Calculated properties

## mu-Nb6Co7 (R-3m)
PBEsol results
density of electronic states g(E) within roughly 0.4 eV on either side of the Fermi level: 1.265 states/eV per atom
spin polarisation in the vicinity of the Fermi level: -2.76 %
maximum spin magnetic moment on a single atom: 0.679 μ_B

## rhombohedral Si9C7 (R3m, no. 160), pressure: 2 GPa
rev-vdW-DF2 results
volume per atom: 11 A^3/atom

## cubic Al4Co8Nb3Ta (Pm-3m, no. 221)
MACE-MPA-0 (machine-learned potential) results
heat of formation: -0.4 eV/atom

## orthorhombic BiZr2Y2Sb (Cmmm, no. 65)
r²SCAN results
volume per atom: 26 A^3/atom

## Rh4Cu2In2BC (I4/mmm)
vdW-DF-C09 results
remark: doubtful: it includes the strain energy of another functional's geometry
heat of formation: -0.1 eV/atom

## trigonal Nb2VTiS8 (P-3m1, no. 164)
r²SCAN results
remark: doubtful: it includes the strain energy of another functional's geometry
heat of formation: -1.2 eV/atom

## CdO (Fm-3m), -1.5% uniaxial strain along [001]
r²SCAN results
D_calc: 8.221 g cm⁻³
mean nearest-neighbor separation: 2.318 Å
shortest Cd–neighbor distance in the first coordination shell: 2.318 Å
maximum first-shell Cd–neighbour separation r_max: 2.366 Å
mean transverse strain ε_trans: 0.535 %
measured: unstrained CdO (cubic, Fm-3m): density 8150 kg/m³ (298 K)

## tetragonal NiMo3V4 (P4/mmm, no. 123)
TPSS results
net spin moment: 0.1 μB/atom